## hexagonal boron nitride, Ge_i migration, neutral charge state, unpaired electrons: 2
HSE06 results
E_mig within the (0 0 1) plane: 0.03 eV